r2SCAN predicts that the (100) surface of HfO2 (space group Pca21) (7.9 Å film) has an EA of 2.8 eV. Experimentally, HfO2 (phase not stated) has an electron affinity of 2.7 eV.
PBE gives ScAlSb₂(112̄0) surface (space group #160) (slab thickness = 6.7 Å) (remark: doubtful: the cell's symmetry or starting geometry may have kept it from a lower structure) an EA of 4.4 eV.
BLYP gives wurtzite CdS(112̄0) surface (space group #186) (slab thickness = 8.3 Å) an EA of 4.0 eV. Experiment gives CdS (P63mc) an electron affinity of 432 kJ/mol, or 4.48 eV (300 K).
PBE predicts that SOD-MgO(001) surface (slab thickness = 9.4 Å) has an EA of 3.7 eV. Experimentally, MgO (Fm-3m) has an electron affinity of 1 eV.
HSE06@PBE predicts that Zn₂As₃I(001) surface (space group #15) (slab thickness = 3.9 Å) has an EA of 3.6 eV.
HSE06@PBE predicts that GaAlS₃(100) surface (space group #12) (slab thickness = 22.7 Å) has an EA of 5.0 eV.
PW91 predicts that the (010) surface of RbAgHfTe3 (space group P21/m) (8.3 Å film) has an EA of 3.3 eV.
PBE+D3 gives the (110) surface of stishovite (SiO₂) (slab thickness = 11.9 Å) an EA of 4.2 eV. Measurements on SiO2 (amorphous) find an electron affinity of 0.9 eV (298 K).
PBE0@PBE predicts that α-LiAlO₂(112̄0) surface (slab thickness = 8.4 Å) has an EA of 1.6 eV.
HSE03 gives TiSiO₄(100) surface (space group #65) (slab thickness = 15.6 Å) an EA of 6.3 eV.
optB88-vdW predicts that a nanosheet of GaAsP₂ (space group #8) (1-layer slab) (remark: doubtful) has an EA of 5.3 eV.
PBEsol predicts that a (001) slab of InCl (t ≈ 9 Å, outermost In atoms replaced with Ag) has an EA of 4.0 eV.